intermetallic Sc2FeIrGa4 [Amm2, orthorhombic] by r2SCAN meta-GGA → resistivity times mean free path along worst axis 52.8 ×10⁻¹⁶ Ω m²
intermetallic Hf5MoFe4 [P4/mmm, tetragonal] by r2SCAN meta-GGA → resistivity times mean free path along worst axis 53.1 ×10⁻¹⁶ Ω m²
intermetallic Y2Mg7 [Cmcm, orthorhombic] by r2SCAN meta-GGA → resistivity times mean free path along worst axis 23.2 ×10⁻¹⁶ Ω m²
intermetallic Pd12Ag5Au [C2/m, monoclinic] by r2SCAN meta-GGA → resistivity times mean free path along worst axis 12.6 ×10⁻¹⁶ Ω m²
BaSr3Pd [Pmn21] by r2SCAN+rVV10 → resistivity times mean free path along worst axis 70.4 ×10⁻¹⁶ Ω m², spin polarisation of current -29 %
intermetallic Mg6Ag10In [P-31m, trigonal] by r2SCAN meta-GGA → resistivity times mean free path along worst axis 12.0 ×10⁻¹⁶ Ω m²
barium palladium platinum chloride (Ba4PdPtCl2) [P2/m, monoclinic] by r2SCAN+rVV10 → resistivity times mean free path along worst axis 90.2 ×10⁻¹⁶ Ω m²
LaMg4Cu2 [Cmmm] by r2SCAN meta-GGA → resistivity times mean free path along worst axis 15.9 ×10⁻¹⁶ Ω m²
Zn2Rh5SiB2 [P4/mbm, tetragonal] by r2SCAN meta-GGA → resistivity times mean free path along worst axis 37.7 ×10⁻¹⁶ Ω m²
strontium gold germanide (Sr2Au3Ge) [Pmm2, orthorhombic] by r2SCAN meta-GGA → resistivity times mean free path along worst axis 24.9 ×10⁻¹⁶ Ω m²
Sc2MnGa5 [I4/mmm] by r2SCAN meta-GGA → resistivity times mean free path along worst axis 19.0 ×10⁻¹⁶ Ω m²
Rh2SrGeSi [P4/nmm, tetragonal] by r2SCAN meta-GGA → resistivity times mean free path along worst axis 67.6 ×10⁻¹⁶ Ω m²
intermetallic Nb2V2Mo3 [C2/m, monoclinic] by r2SCAN meta-GGA → resistivity times mean free path along worst axis 11.2 ×10⁻¹⁶ Ω m²
titanium palladium germanide (Ti2Pd9Ge) [P4/mmm, tetragonal] by r2SCAN meta-GGA → resistivity times mean free path along worst axis 79.9 ×10⁻¹⁶ Ω m²
intermetallic MgAu7 [I4/mmm, tetragonal] by r2SCAN meta-GGA → resistivity times mean free path along worst axis 12.4 ×10⁻¹⁶ Ω m²
intermetallic Ti5NiZn4 [P4/mmm, tetragonal] by r2SCAN meta-GGA → resistivity times mean free path along worst axis 21.5 ×10⁻¹⁶ Ω m², spin polarisation of current -4 %